Calculated properties

The bound Cl–vacancy pair, with the vacancy on the W site, in WSi2 (space group No. 139) was studied in r²SCAN (remark: not checked against measurements), where its base-10 logarithm of the number of vacancies per host atom needed to bind half of the chlorine atoms at 100 °C equals -82.6, its base-10 logarithm of the number of vacancies per host atom needed to bind half of the chlorine atoms at 400 °C equals -46.0 and its base-10 logarithm of the number of vacancies per host atom needed to bind half of the chlorine atoms at 800 °C equals -29.1.